Within r2SCAN meta-GGA, the cobalt–carbon complex (Co_i–C_Si) in diamond cubic elemental silicon [Fd-3m] (charge 0, C2v symmetry, local vibrational mode: the highest of 3 found about its light atoms) (remark: further local modes may be missing) is found to have a share of the mode's kinetic energy (on the defect's C) of 0.82, a share of the mode's kinetic energy (on a Si 1.98 Å from the defect's C) of 0.09, a share of the mode's kinetic energy (on a Si 1.99 Å from the defect's C, the higher in share of 2 such) of 0.03, a share of the mode's kinetic energy (on a Si 1.99 Å from the defect's C, the lower in share of 2 such) of 0.03 and an angle of the motion from a ⟨111⟩ direction (for the defect's C) of 17 degrees. The hydrogen–boron complex (H_i–B_Si) in 4H-carborundum [P6_3mc] (4H polytype, charge 0, C3v symmetry, local vibrational mode: the 3rd highest of 3, a bend or wag of H across its bond to C, 2-fold degenerate, in a phonon gap) was studied in r2SCAN meta-GGA, where its share of the mode's kinetic energy (on the defect's H) equals 0.41, its share of the mode's kinetic energy (on a nearby Si, the highest in share of 3 such) equals 0.06, its share of the mode's kinetic energy (on a nearby Si, the 2nd highest in share of 3 such) equals 0.05, its share of the mode's kinetic energy (on a C 1.65 Å from the defect's B, the highest in share of 3 such) equals 0.04, its share of the mode's kinetic energy (on a C 1.65 Å from the defect's B, the 2nd highest in share of 3 such) equals 0.04 and its share of the mode's kinetic energy (on a C 1.65 Å from the defect's B, the 3rd highest in share of 3 such) equals 0.04. In on Hf's site next to N on O's site in monoclinic HfO2 [P21/c] (charge +1, at a 3-fold site of O, C1 symmetry, local vibrational mode: the only one, mainly a stretch of O-N) was studied in r2SCAN meta-GGA, where its share of the mode's kinetic energy (on the defect's N) equals 0.56 and its share of the mode's kinetic energy (on an O 1.41 Å from the defect's N) equals 0.43. A nitrogen interstitial in wurtzite gallium mononitride (charge 0, Cs symmetry, local vibrational mode: the highest of 4, mainly a stretch of N-N) was studied in r2SCAN meta-GGA, where its share of the mode's kinetic energy (on an N 1.35 Å from the defect's N) equals 0.51, its share of the mode's kinetic energy (on the defect's N) equals 0.48 and its angle of the motion from the c axis (for the defect's N) equals 47 degrees.